Simulation summary

We ran PBEsol on r2SCAN geometries on one impact of a neutral 15 eV Ar atom on Cl-Si(100)(2×1) with one Si-Cl bond on each dimer atom (incident along the normal, aimed at a point 0.1 Å from the middle of the widest gap between the top atoms, on a line that passes 1.90 Å from Si 1.2 Å below the top and 0.15 Å from Si 2.5 Å below the top, slab at 0 K, at the moment of the greatest force on the projectile) (remark: not checked against measurements; one trajectory, not a mean) and found that its potential energy (relative to the slab at rest and the projectile far away) is 8.53 eV.
When one impact of a neutral 6.8 eV Xe atom on bare Pt(111) (incident at 30° from the normal, on a line that passes 1.24 Å from Pt at the top and 1.32 Å from Pt at the top, slab at 0 K, at the moment of the greatest force on the projectile) is calculated with PBEsol on r2SCAN geometries (remark: not checked against measurements; one trajectory, not a mean), the potential energy (relative to the slab at rest and the projectile far away) is 2.76 eV.